Calculated properties

Formula  Case  Functional  Remark  Hf 4f chemical shift relative to the same atom in the absence of the defect [eV]
a-HfO₂-coated WS₂ monolayer  Hf atom (bonded to 5 O at 1.90 to 2.12 Å; 2.2 Å from the defect's centre; 5.2 Å into the amorphous HfO2 from the interface) at an O vacancy (charge +2; 3.2 Å into the amorphous HfO2 from the interface) in a stack  HSE06 ΔSCF on HSE06+D3(BJ) geometries  atoms' shifts narrowly missed their lab check; one small model of the interface; the frozen core made Hf's shifts 21% too large in test molecules  0.85